[the study of doping limits (r²SCAN+rVV10, against HSE06's band edges)] Na2HgSiTe4 [I-42m]: depth of the n-type pinning level below the bottom of the conduction band = 0.04 eV
[the study of doping limits (r²SCAN+rVV10, against HSE06's band edges)] Ag3Hg2Ga3Te8 [P-4]: depth of the n-type pinning level below the bottom of the conduction band = 0.165 eV, p-type doping limit relative to the valence band maximum = 0.11 eV
[the study of doping limits (r²SCAN, against HSE06's band edges)] CaAl2Sb2O7 [#167]: depth of the n-type pinning level below the bottom of the conduction band = 0.66 eV
[the study of doping limits (r²SCAN, against HSE06's band edges)] Ge2BP [I-42d]: depth of the n-type pinning level below the bottom of the conduction band = -0.39 eV, p-type doping limit relative to the valence band maximum = 0.04 eV, higher of the two doping limits, each measured into the gap from its band edge = 0.04 eV
[the study of doping limits (r²SCAN+rVV10, against HSE06's band edges)] defect chalcopyrite cadmium gallium selenide: depth of the n-type pinning level below the bottom of the conduction band = 0.22 eV, p-type doping limit relative to the valence band maximum = 0.61 eV, lower of the n-type and p-type doping limits = 0.22 eV
[the study of doping limits (r²SCAN, against HSE06's band edges)] SrGeSe2 [#26]: depth of the n-type pinning level below the bottom of the conduction band = -0.06 eV, p-type doping limit relative to the valence band maximum = -0.05 eV, lower of the n-type and p-type doping limits = -0.06 eV
[the study of doping limits (r²SCAN, against HSE06's band edges)] NaErTi2O6 (sodium erbium titanium oxide) [#31]: depth of the n-type pinning level below the bottom of the conduction band = 0.26 eV, p-type doping limit relative to the valence band maximum = 2.36 eV
[the study of doping limits (r²SCAN, against HSE06's band edges)] orthorhombic perovskite calcium hafnate: depth of the n-type pinning level below the bottom of the conduction band = 0.51 eV, p-type doping limit relative to the valence band maximum = 1.47 eV, lower of the n-type and p-type doping limits = 0.51 eV
[the study of doping limits (r²SCAN, against HSE06's band edges)] MgSnAsP [#24]: depth of the n-type pinning level below the bottom of the conduction band = -0.07 eV, p-type doping limit relative to the valence band maximum = 0.55 eV
[the study of doping limits (r²SCAN, against HSE06's band edges)] γ-germanium nitride [#227]: depth of the n-type pinning level below the bottom of the conduction band = -0.30 eV, p-type doping limit relative to the valence band maximum = 0.52 eV
[the study of doping limits (r²SCAN+rVV10, against HSE06's band edges)] NaInS2 (sodium indium sulfide) [#166]: depth of the n-type pinning level below the bottom of the conduction band = 0.14 eV, p-type doping limit relative to the valence band maximum = 0.50 eV, higher of the two doping limits, each measured into the gap from its band edge = 0.50 eV
[the study of doping limits (r²SCAN, against HSE06's band edges)] silver oxalate [#14]: depth of the n-type pinning level below the bottom of the conduction band = 1.73 eV
[the study of doping limits (r²SCAN+rVV10, against HSE06's band edges)] RbInTe2 (rubidium indium telluride) [#140]: depth of the n-type pinning level below the bottom of the conduction band = -0.389 eV
[the study of doping limits (r²SCAN, against HSE06's band edges)] chalcopyrite magnesium germanium phosphide: depth of the n-type pinning level below the bottom of the conduction band = 0.18 eV, p-type doping limit relative to the valence band maximum = 0.39 eV, lower of the n-type and p-type doping limits = 0.18 eV
[the study of doping limits (r²SCAN+rVV10, against HSE06's band edges)] Zn3Al2S6 [R3]: depth of the n-type pinning level below the bottom of the conduction band = 1.21 eV, p-type doping limit relative to the valence band maximum = 0.92 eV
[the study of doping limits (r²SCAN, against HSE06's band edges)] YAlO3 [Pnma]: depth of the n-type pinning level below the bottom of the conduction band = 1.70 eV, p-type doping limit relative to the valence band maximum = 0.87 eV